Computed values

Task: estimate the SCAN result for Hf3Si2 (P4/mbm, #127).
Answer: density of states within about 0.4 eV of the Fermi level 0.629 states/eV per atom

Task: estimate the r2SCAN+SOC result for Pt8Au (I4/mmm).
Answer: density of states within about 0.4 eV of the Fermi level 1.271 states/eV per atom